DFT results

ordered Ga₁.₅Al₀.₅O₃ in Cm, #8 (-2% [010] uniaxial strain) was studied in GFN1-xTB (tight binding), where its volume equals 11 Å³/atom.
Within PBEsol, the strontium ruthenium niobium oxide Sr₂RuNbO₆ in P4/mmm, #123 (external pressure of 3 GPa) (remark: doubtful) is found to have a DOS near EF (about ±0.2 eV) of 0.277 states/eV per atom, a spin polarization P close to the Fermi level of -2.66 % and a largest local magnetic moment (spin contribution) of 0.414 μB.